IrPt2S6 in C2/m, neutral S vacancy (next to 3 Pt), 27-atom cell, from the pure elements
functional: SevenNet-l3i5 (machine-learned potential)
remark: doubtful: it includes the strain energy of another functional's geometry
formation energy: 1.0 eV

Hf3Zr2S2Se8 in Cm, free-standing 2D crystal, 2 layers
functional: r2SCAN+D3(BJ)
ionization potential: 6.0 eV

Ba4MgIn in P4/mmm, neutral Mg-on-Ba antisite (13-fold site), 24-atom cell, from the pure elements
functional: HSE06
remark: doubtful: it includes the strain energy of another functional's geometry
formation energy: 0.8 eV

cubic inverse perovskite Ba3SnN, bismuth at the tin position (BiSn), 1 in 8
functional: r²SCAN
density of states within about 0.4 eV of the Fermi level: 1.091 states/eV per atom

1T-titanium(IV) selenide in P-3m1, hafnium at the titanium position (HfTi), 25% Hf
functional: rVV10
density of states within about 0.4 eV of the Fermi level: 0.353 states/eV per atom

Ti2RhC in R-3m, boron at the carbon position (BC), 1 in 7
functional: r²SCAN
substitution energy: 1.5 eV

Cd2Sn2P3Sb in C2, bismuth at the tin position (BiSn), 1 in 8
functional: HSE06
calculated gap between filled and empty levels: 0.000 eV

(100) Sr2MnO3Cl surface in P4/nmm, 9.6 Å film
functional: PBEsol
magnetic moment: 0.6 μB/atom